Simulation summary

Task: estimate the PBEsol result for tetragonal BeHgPb2S4 in P-42m (remark: doubtful: the gap is so narrow that the bands may be inverted).
Answer: CBM effective mass 0.44 m0

Q: What does vdW-DF-C09 give for orthorhombic Ba2CdP2 in Cmc2_1?
A: The CBM effective mass is 0.16 m0.

Q: What does r2SCAN give for Al5InPAs5 in R3?
A: The CBM effective mass is 0.32 m0.

Task: estimate the mBJ result for MnSO4 in Cmcm.
Answer: CBM effective mass 1.86 m0